Calculated properties

Within GGA-PBEsol, InGaPAs (Pmm2, orthorhombic) is found to have a heat of formation of -0.26 eV atom⁻¹.